GGA-PBEsol predicts that a (010)-oriented TiMo3 surface (Cmmm) (thickness t = 6.7 Å) has a N(E) within ~0.2 eV of EF of 1.226 states/eV per atom. HSE predicts that TaIr (I41/amd) has a N(E) within ~0.2 eV of EF of 0.385 states/eV per atom and an average band velocity magnitude at EF of 5.847 10⁵ m/s. r²SCAN+SOC gives a (11-20)-oriented Mg4IrRhGe2 surface (P-6m2) (thickness t = 10.7 Å) a N(E) within ~0.2 eV of EF of 0.428 states/eV per atom. HSE predicts that Ti5In2Sn (I4/mmm) has a N(E) within ~0.2 eV of EF of 0.647 states/eV per atom. r²SCAN predicts that a (101)-oriented Ba2CaCu2ZnO6 surface (P4/mmm) (thickness t = 11.0 Å) has a N(E) within ~0.2 eV of EF of 0.161 states/eV per atom. r²SCAN predicts that a (110) slab of Sr2CaMg3 (film thickness ~9 Å, plane indexed on the ordered lattice, Na replacing the outermost Ca atoms) has a N(E) within ~0.2 eV of EF of 0.878 states/eV per atom. HSE predicts that a (100)-oriented MnAuAg surface (I4mm) (thickness t = 5.0 Å) has a N(E) within ~0.2 eV of EF of 0.316 states/eV per atom, a spin polarization near EF of -23.70 % and a largest single-site spin moment (m_max) of 4.592 μB. HSE gives Hf2AsP (P63/mmc) a N(E) within ~0.2 eV of EF of 0.194 states/eV per atom.